cyclo-C(CH)CHCHCHCHCH_ads at the Mo(110) surface by rev-vdW-DF2 => d_min(C–Mo), adsorbate C to surface Mo 2.13 Å, d_min(H–Mo), adsorbate H to surface Mo 2.10 Å, intra-adsorbate C–H bond length 1.15 Å, d_max(C-C) within the adsorbate 1.48 Å
Mo/N-terminated β-Mo2N(001) with adsorbed C2H5 by rev-vdW-DF2 => d_min(C–Mo), adsorbate C to surface Mo 2.22 Å, d_min(H–Mo), adsorbate H to surface Mo 2.17 Å, r_max(C–H), adsorbate-internal bonds 1.14 Å, C-C bond length of the adsorbed species 1.52 Å
CCCC adsorbate on Mo3Si(110), Si-terminated by rev-vdW-DF2 => d_min(C–Mo), adsorbate C to surface Mo 2.03 Å, d_min(C–Si), adsorbate C to surface Si 1.80 Å, d_max(C-C) within the adsorbate 1.47 Å